PBEsol run on Ni4Cu5 (101) (I4/mmm), t_film = 9.5 Å finished: density of states within about 0.2 eV of the Fermi level = 1.140 states/eV per atom, spin polarisation near the Fermi level = -51.76 %, largest spin moment on one atom = 0.393 μB
r2SCAN run on MgNb2Ir3 (P4/mmm), neutral Ir-on-Mg antisite, 24-atom cell finished: mean outward shift of the defect site's first shell of neighbours = -0.029 Å, largest shift of a host atom = 0.049 Å
LDA run on Na2MgSnSe4 (100) (I-4), t_film = 10.3 Å finished: ionization energy = 5.92 eV
r2SCAN run on Au3Ag4 (010) (Immm), t_film = 4.1 Å (remark: doubtful) finished: work function = 4.68 eV
PET-OMat-S (machine-learned potential) run on CoNi2CuAl4 (P4mm), neutral Co-on-Ni antisite (site 1 of 2), 32-atom cell, from the pure elements finished: formation energy = 0.16 eV
PET-OMat-S (machine-learned potential) run on Au3In4Sn2 (100) (I-4m2), t_film = 9.3 Å finished: surface energy = 0.44 J/m2
r2SCAN run on Ge3Pb5 (Fmm2) finished: density = 7.617 g/cm³, mean distance to the nearest neighbour = 2.673 Å, lattice constant a = 8.902 Å, lattice constant b = 9.213 Å, lattice constant c = 13.33 Å, mean distance from Pb to its 4 nearest neighbours = 2.898 Å
HSE06 run on gamma-TiAl (P4/mmm), Cr substituting for Al, 1 in 16 finished: density of states within about 0.4 eV of the Fermi level = 0.612 states/eV per atom
HSE06 run on CdI2, sheet finished: calculated widest gap near the Fermi level = 3.480 eV, calculated gap between filled and empty levels = 3.480 eV
MACE-MPA-0 (machine-learned potential) run on Zr4Cu3 (I4/mmm) finished: elastic constant C44 = 58.61 GPa, Poisson's ratio (Hill average) = 0.329, longitudinal speed of sound in a polycrystal = 4.729 km/s, transverse speed of sound in a polycrystal = 2.388 km/s, elastic Debye temperature = 301.9 K
PBEsol run on InSn2Sb (110) (I-42d), t_film = 4.6 Å finished: ionization energy = 4.28 eV
rMS-RPBEl run on GeSeTe (P3m1) finished: density of states within about 0.2 eV of the Fermi level = 0.540 states/eV per atom, mean Fermi velocity = 5.641 10⁵ m/s
HISS run on Ta2CrS5Se (Cm), two-dimensional (2D) nanosheet, thickness of 2 layers finished: net magnetic moment = 0.22 μB/atom
BEEF-vdW run on TaNi2Al3 (P4/mmm), Al_i^{0}, 24-atom supercell, referenced to the pure elements (remark: doubtful: it includes the strain energy of another functional's geometry) finished: formation energy = 6.05 eV
MS-B86bl run on CaAu7 (Fm-3m), V_Ca^{0}, gold-rich, 32 atoms/cell (remark: doubtful: it includes the strain energy of another functional's geometry) finished: formation energy = 0.50 eV
PBEsol run on Co8Si (I4/mmm) finished: volume = 10.4 Å³/atom
vdW-DF-cx run on Mg15Sb (P-6m2) finished: density of states within about 0.4 eV of the Fermi level = 0.408 states/eV per atom
BLYP run on Cd4SSe3 (Pm), Cd_i^{0}, supercell of 32 atoms finished: calculated gap between filled and empty levels = 0.000 eV
r2SCAN run on Mg2Co3O8 (C2/m) finished: volume = 9.6 Å³/atom
r2SCAN+rVV10 run on SrAu2AgAl2 (P-3m1), (11-20) surface, 8.8 Å film finished: work function = 4.03 eV
PBEsol+D3(BJ) run on Bi2Sb4SeTe8 (C2/m), two-dimensional (2D) nanosheet, 1 monolayer finished: electron affinity = 4.47 eV
HSE06 run on LaIrCoO6 (P312) (remark: doubtful) finished: calculated band gap = 1.20 eV
GAM run on RbCaBrI2 (010) (P21/m), t_film = 9.2 Å finished: ionization energy = 5.70 eV
OFR2 run on SnGe3 (R3m), V_Sn^{0} (site 2 of 2), germanium-rich, 32 atoms/cell (remark: doubtful: it includes the strain energy of another functional's geometry) finished: formation energy = 2.72 eV